With r2SCAN on HSE06 geometries, we obtain for Al on C's site next to a vacancy of C in C in Fd-3m (charge 0, spin 1/2, about Cs symmetry, nucleus: C with 4 C at 1.53 to 1.54 Å, 5.17 Å from the atom with the most spin, mean of 2 alike) (remark: in a test radical the isotropic part was over 25% off the all-electron value) a carbon-13 contact hyperfine coupling of 5.07 MHz and a dipolar ¹³C hyperfine coupling constant T (A∥ = a_iso + 2T) of 1.32 MHz.
With r2SCAN on HSE06 geometries, we obtain for C_i-C_Si in 4H-SiC in P63mc, #186 (4H polytype, charge +1, spin 1/2, on the quasi-cubic site of Si, about Cs symmetry, nucleus: C with 3 C at 1.40 to 1.47 Å, part of the defect, 1.4 Å from the atom with the most spin) (remark: in a test radical the isotropic part was over 25% off the all-electron value) a carbon-13 contact hyperfine coupling of -20.6 MHz and a dipolar ¹³C hyperfine coupling constant T (A∥ = a_iso + 2T) of -1.55 MHz.